* GaCuHfSc(110) in F-43m, slab thickness = 9.2 Å: hybrid DFT (HSE06) calculated band-gap energy 0.00 eV
* Sn<sub>2</sub>CdI<sub>6</sub> in C2/m, 2D sheet, 2 layers thick: TASK calculated band-gap energy 2.80 eV
* TaS<sub>5</sub> in P2<sub>1</sub>/m, 2D sheet, 2 layers thick: HSE06+D3(BJ) calculated band-gap energy 0.00 eV
* Au<sub>2</sub>NiMg<sub>4</sub> in R-3m: DFT-LDA calculated band-gap energy 0.00 eV
* trinickel aluminide(0001) in P6<sub>3</sub>/mmc, slab thickness = 8.1 Å: hybrid DFT (HSE06) calculated band-gap energy 0.00 eV; vs experiment: bulk Ni3Al (Cu3Au type, Pm-3m): band gap = 0 eV (a metal, no gap)
* AgAuSc in P4/mmm: DFT (r2SCAN) calculated band-gap energy 0.00 eV
* Mg2LaPt2 in I4/mmm: hybrid DFT (HSE06) calculated band-gap energy 0.00 eV
* Zn<sub>2</sub>RbCsP<sub>2</sub> in P-3m1: hybrid DFT (HSE06) calculated band-gap energy 1.34 eV